DFT results

Task: estimate the r²SCAN result for the V_Ag^{0} defect in IrAg2CaF8 (P2/m, No. 10) (supercell of 36 atoms).
Answer: density of states within about 0.4 eV of the Fermi level 0.321 states/eV per atom, spin polarisation near the Fermi level -60.71 %, net spin moment of the cell 3.999 μB and largest spin moment on one atom 0.575 μB